We ran RPBE//r2SCAN+rVV10 on the etch step *Ga + *NH + HF(g) + H2O(g) → *Ga-F + *NH-H + H2O(g) (HF splitting its H-F bond over Ga and NH, with H2O as the proton's relay) on GaN(10-10) facet whose top Ga atoms each carry one OH and whose top N atoms each carry one H (0.99 nm² slab model) (remark: not checked against measurements) and found that its E_coads (both molecules before reaction, negative when bound) is -0.44 eV. We ran r2SCAN on a Li interstitial complexed with C on the O site in alpha-quartz silicon(IV) oxide (total magnetization (μB): 1 for q = +2, 2 for q = +1, metastable minimum for q = +2) (remark: one charge is never the lowest (negative U); it has rearranged away from the named sites; the pair isn't bound at some charges; this method missed its lab check) and found that its transition level ε(2+/+) measured from the VBM is 0.02 eV and its transition level ε(2+/+) measured down from the CBM is 6.58 eV. When the reaction Al(iPr-amd)Cl* → Al(iPr-amd)* + Cl* on Al-terminated NiAl(100) (iPr-amd: N,N'-diisopropylacetamidinate) is calculated with r2SCAN+rVV10//rev-vdW-DF2 (remark: the same calculation in rev-vdW-DF2 missed its lab check), the forward barrier E_a,fwd, referenced to the adsorbed reactant is 0.82 eV. When copper dialuminide in I4/mcm (C16 phase, under uniaxial tensile stress along [110]) is calculated with r2SCAN (remark: the structure may change to another form before the highest stress; past the first instability in r2SCAN), the tensile Cauchy stress σ at a strain of 27.5% is 14.1 GPa. When Br diffusing interstitially in trinickel aluminide in Pm-3m (bromine kicking out lattice Ni, top saddle of the three-dimensional diffusion network, Br next to 5 Ni and 2 Al, host Ni pushed off their sites) is calculated with r2SCAN (remark: run without spin, though r2SCAN would give the crystal moments; rough, from a coarse k-mesh), the defect relaxation volume is 29.8 Å3. When the etch step (*N)2(*NH)SiF + HF(g) → (*N)(*NH)SiF2 + *NH (HF breaking the Si-N back bond (to *N)) on amorphous Si3N4 with 4.3 NH2 and 4.3 NH per nm² (at the Si that starts bonded to F at 1.61, N at 1.70, N at 1.78 and N at 1.82 Å, whose 1.78 Å bond breaks, 1.16 nm² cell) is calculated with transition-state theory on RPBE//r2SCAN+rVV10 (remark: r2SCAN+rVV10 missed its lab check on barriers; a higher saddle may lie on the way; its edge-sharing tetrahedra may be unusually reactive; one patch of a glass that a learned potential made; one site of one small amorphous model; the surface is metastable, as it has a lower form), the base-10 logarithm of the reaction rate in s⁻¹ per unoccupied site, starting from the gaseous reactant at 1 Torr and 250 °C is -8.5 and the base-10 logarithm of the reaction rate in s⁻¹ per unoccupied site, starting from the gaseous reactant at 1 Torr and 600 °C is -4.2. When Sc-site Mg at the [001] symmetric tilt Σ5 (310) boundary in the L1₂ intermetallic Al3Sc (solute swapped for a Sc atom 0.4 Å from the plane of the boundary, one per 1.06 nm² of boundary area) is calculated with r2SCAN (remark: not checked against measurements), the ΔE_seg from a substitutional site in bulk Al3Sc (negative = attractive) is -0.99 eV. When the reaction O-H* + Sn(OMe)4 → O-Sn(OMe)3* + MeOH (first ligand exchange) on hydroxylated β-Ga2O3(010), with 5.8 terminal OH and 5.8 bridging OH per nm² (1.37 nm² cell) is calculated with rev-vdW-DF2//r2SCAN+rVV10 (remark: not checked against measurements), the E(separated products) − E(separated reactants) is -0.65 eV, the energy of the separated products relative to the separated reactants, at the best site found is -2.43 eV, the reaction energy excluding product desorption (separated reactants to adsorbed products) is -1.92 eV and the product desorption energy is 1.27 eV. We ran HSE06 on r2SCAN geometries on a Zn atom (bonded to 4 O; 2.74 Å from the defect) at interstitial H (charge -1; as H on metal; nearest metals Zn at 1.7 Å, Zn at 1.7 Å, Zn at 2.6 Å, Ga at 2.7 Å and Zn at 2.7 Å) in amorphous Ga-Zn oxide (Ga:Zn = 1:2) (remark: such values missed their lab check; a learned potential made the glass; usually not the lowest form at this charge) and found that its ⁶⁷Zn NMR quadrupolar coupling parameter C_Q is 19.4 MHz. When the reaction Si3H8* → SiH3SiH2SiH2* + H* on Ni/Si-terminated NiSi(111) precovered with 1.9 (Cp) per nm² (1.54 nm² cell) is calculated with rev-vdW-DF2 (remark: not checked against measurements), the Δ_rE for separately adsorbed species is -1.28 eV. We ran PBEsol (partly with r2SCAN force constants) + T-matrix and Boltzmann transport on La on In's site in bixbyite In2O3 in Ia-3 (C2-symmetric In site, charge +2, no free-carrier scattering) (remark: the same calculation in r2SCAN missed its lab check on dopants that give free carriers; the defect's scattering is probably a little low; rough, as an atom is too loosely held to be harmonic) and found that its lattice thermal conductivity at room temperature for a defect concentration of 1 × 10¹⁷ cm⁻³ is 12.8 W/(m·K), its lattice thermal conductivity (LTC) with 1 × 10^18 defects/cm^3 at room temperature is 12.6 W/(m·K), its 300 K lattice thermal conductivity at a defect density of 1E19 cm-3 is 11.4 W/(m·K) and its lattice thermal conductivity κ_L (300 K, 1e20 defects/cm³) is 7.35 W/(m·K). We ran TASK on an As dangling bond (backed by two Ga and one Al) with S in place of the As near the interface of Al2O3 on As-terminated GaAs(001) (bottom As-terminated (001) GaAs/Al2O3 interface #2, site 1.0 Å into GaAs) (remark: one site in one model; one charge is only metastable; the carrier is trapped on other atoms nearby; the same calculation in HSE06 missed its lab check) and found that its +2/+1 trap level above the GaAs valence band edge is -0.41 eV and its +1/0 trap level above the GaAs valence band edge is -0.07 eV. When a C atom (in CH3; bonded to 3 H, and to Si of the surface) of reacted Hf(MeCp)2Me(OMe) (split into C13H17ClHfO (with Cl from the slab, with no bond to the surface) and CH3 (on Si)) on Cl/Si(100)-(2×1) (1 ML, one Cl per dimer atom) (0.42 nm⁻² coverage) is calculated with r2SCAN on r2SCAN+rVV10 geometries (remark: other products may be lower), the Q_Bader of C (ground state) is -0.85 e, the Bader charge on core-ionised C, counting the hole's positive charge is -1.44 e and the Bader electrons gained by the adsorbate upon core-hole creation (overestimates the charge transfer) is 0.29. We ran r2SCAN on N on the O site in cubic yttrium sesquioxide in Ia-3 (spin state with total moment 2 μB for defect charge +3 and 1 μB for defect charge +2) (remark: it has rearranged away from the named sites; one charge is never the lowest (negative U); the host also self-traps holes; such energies were too low in their lab check) and found that its vertical photoionization energy for hole emission from charge state +3 is 1.63 eV. We ran r2SCAN+rVV10 on a shorted capacitor of wurtzite Al0.67Sc0.33N (0001) between Ti-ended TiN(111) electrodes (8 cation planes thick, ordered alloy with zigzag chains of the rarer cation, rock-salt TiN strained to fit the film, single domain, with Y in place of all the outermost cations at its top interface, polarized toward the top interface) (remark: the same calculation in HSE06 missed its lab check; the electrode is strained by up to 5.6%; an interface reacted) and found that its φ_Bn at the interface where P points from the electrode into the film is 0.75 eV, its electron Schottky barrier height with polarization pointing toward the interface is 1.05 eV, its hole Schottky barrier height with polarization pointing away from the interface is 2.62 eV and its hole injection barrier at the electrode to which the polarization points is 2.31 eV. When Nb on the Hf site complexed with Ba on the Hf site in monoclinic hafnium(IV) oxide (q = -1) is calculated with r2SCAN, the Bader charge on a single O atom at 1.3 Å from the defect centre is -1.22 e, the Bader charge on a single O atom at 1.5 Å from the defect centre is -1.17 e, the Bader charge on a single O atom at 2.4 Å from the defect centre is -1.25 e, the Bader charge on a single O atom at 2.7 Å from the defect centre is -1.35 e, the Bader charge on a single O atom at 2.8 Å from the defect centre is -1.27 e and the Bader charge on a single O atom at 3.0 Å from the defect centre is -1.33 e. We ran r2SCAN on Fe diffusing interstitially in wolfram in Pm-3n and found that its Bader charge of Fe in the lowest-energy configuration is -0.74 e, its magnetic moment of Fe in the lowest-energy state is 0.77 Bohr magnetons, its defect-induced volume change upon relaxation, lowest-energy state is 15.0 Å3 and its minimum Fe-W distance in the ground state is 2.20 angstrom. When N on the O site complexed with N on the O site in rutile germanium(IV) oxide in P42/mnm (charge 0, spin 1, about C2h symmetry, nucleus: O with 3 Ge at 1.88 to 1.90 Å, 2.69 Å from the atom with the most spin, mean of 4 alike) is calculated with HSE06, the ¹⁷O A-tensor eigenvalue of smallest magnitude is 0.12 MHz, the principal component of A(¹⁷O) with the second-largest magnitude is 0.52 MHz, the oxygen-17 hyperfine interaction tensor eigenvalue farthest from zero is -3.18 MHz and the A_iso^core(¹⁷O) is 0.80 MHz. When an O atom (neighbours Ga at 1.86 Å (which has 4 O), Ga at 1.90 Å (4 O), Ga at 1.92 Å (4 O); 3.82 Å from the defect) at an O vacancy (charge +2; the missing O was bonded to 1 In and 2 Ga; nearest metals In at 1.9 Å, Ga at 2.0 Å, Ga at 2.6 Å, Ga at 2.7 Å and In at 3.3 Å) in amorphous In-Ga mixed oxide with a molar In-to-Ga ratio of 1:5 (1 eV broadening, energies calibrated against the measured ZnO peak) is calculated with r2SCAN with a full core hole (remark: not checked against measurements; a learned potential made the glass; includes a lasting rearrangement of the glass), the cross section at the 1st of 2 maxima in the O K-edge NEXAFS spectrum is 1.41 Mb and the σ_abs at O K-edge peak 2 of 2 is 0.91 Mb. When the gas-phase ligand-exchange reaction GeH4 + TiCl4 → GeH3Cl + TiHCl3 is calculated with CCSD(T)//ωB97X-D3(BJ) (remark: not checked against measurements), the ΔH_rxn at 298 K is 110.0 kJ mol⁻¹. We ran r2SCAN+rVV10 on a 3-atom Mg cluster on monolayer 1T-HfS2 (lowest form found, unreacted with the surface) (remark: this method missed its lab check; the program warned about an electronic state) and found that its dissociation energy for loss of one atom as an isolated adatom is -0.11 eV. We ran PBEsol on r2SCAN geometries on sodium in place of an titanium atom in amorphous Ti42C17N41 (mean across local environments, one per site) (remark: not checked against measurements; a learned potential made the glass; only 1 site gave a value; sites were chosen for an easy hop of the host's atom) and found that its E_bind to an adjacent Ti vacancy (> 0 for attraction) is -0.04 eV. When defect complex of Sn_Ga and H near the interface of amorphous HfO2 on amorphous InGaZnO4 (z = 1.2 Å into amorphous InGaZnO4, with z = 0 at interface 1) is calculated with HISS (remark: one site in one model; includes a wider rearrangement of the stack; an unsure charge correction; not checked against measurements), the passivation energy with respect to molecular H2 for E_F at midgap of amorphous InGaZnO4 (exothermic < 0) is -2.07 eV. We ran RPBE on r2SCAN geometries on a recoiling Ga atom in GaP in F-43m (bonded to 4 P, 144-atom cell at 0 K, kicked along [-1 0.15 0.55], 46° from pointing at a bonded neighbour, on a line that passes 1.1 Å from the P atom 4.4 Å ahead, one trajectory after a recoil of 27.1 eV) (remark: not checked against measurements) and found that its maximum potential energy along the trajectory relative to the perfect crystal is 17.82 eV.